Calculated properties

With PBEsol, we obtain for a 2D form of ZnIn2O4 a computed VBM–CBM gap of 0.00 eV.
Calculations on ZnAuInO4 in R3m (on the lattice of ZnAuGaO4) with PBEsol yield a nearest-neighbor distance averaged over all atoms of 2.007 Å and an average In-site bond length (5 nearest neighbors) of 2.038 Å.
With PBEsol, we obtain for ordered Hf0.25Zr0.5Ti0.25O2 in Pmm2, no. 25 a mean atomic volume of 10.4 A^3/atom.
With LDA, we obtain for CdPd in Pm-3m, no. 221 a formation enthalpy of -0.42 eV/atom.